Simulation summary

[r2SCAN meta-GGA] KMg4As3 in #123: electron effective mass = 0.40 m_e
[vdW-DF3-opt2] BaSrCa2Bi2O in #107: electron effective mass = 0.14 m_e
[DFT-LDA] CuGaSTe in I212121: electron effective mass = 0.08 m_e
[r2SCAN+D3(BJ)] GaNbO4 (gallium niobate) in #63: electron effective mass = 0.92 m_e
[DFT (PBEsol)] Li3GaI4 in #139: electron effective mass = 0.22 m_e
[r2SCAN meta-GGA] Ga3AlPN3 in #6 (remark: doubtful: the gap is so narrow that the bands may be inverted): electron effective mass = 0.21 m_e
[rVV10] Hf2Se4Br3Cl in #1: electron effective mass = 1.21 m_e
[DFT (PBEsol)] CsKAgSb in #40: electron effective mass = 0.63 m_e
[TASK] Cs2Mg2Au2SeS3 in #8: electron effective mass = 0.48 m_e
[r2SCAN+D3(BJ)-ATM] Sr4YSc7O16 in #6: electron effective mass = 0.87 m_e
[mTASK] In2GaAlSb4 in #115: electron effective mass = 0.05 m_e
[BEEF-vdW] ordered Cd0.25Mg0.75O in #65: electron effective mass = 0.28 m_e